Simulation summary

According to r2SCAN meta-GGA, Rh_Ti in SnTi₃ in Pm-3m (substitution level 1/24) has a density of states within about 0.4 eV of the Fermi level of 1.321 states/eV per atom.
At the DFT (PBEsol) level, the (11-20) surface of Ti₂CeO₆ in P-31m (slab thickness = 10.1 Å) shows an ionization potential of 7.07 eV.
According to HSE06 hybrid DFT, Ag_Ir in Zn₃AuRhIrZr₃ in P3 (substitution level 1/6) has a density of states within about 0.4 eV of the Fermi level of 0.518 states/eV per atom.
According to DFT (PBEsol), Pt₃Rh₂ in I4/mmm has a volume of 14.4 Å³/atom.
According to HSE06+D3, a two-dimensional crystal of SnInSe₃ in P-31m (number of layers: 1) has an ionization potential of 6.17 eV.
According to HSE06 hybrid DFT, the (010) surface of Cd₃MgSSe₃ in Cm (slab thickness = 8.5 Å) has an ionization potential of 6.57 eV.
According to r2SCAN+D3(BJ), a two-dimensional crystal of Sn₂TaS₄Se₂ in Cm (number of layers: 1) (remark: doubtful: it includes the strain energy of another functional's geometry) has a formation energy of -0.59 eV/atom.
At the RS-DDH level, V_Br⁰ in Cs₂BrClF₂ in I4mm (supercell of 30 atoms) shows a calculated gap between filled and empty levels of 4.661 eV, a net spin moment of the cell of 1 μB and a largest spin moment on one atom of 0.536 μB.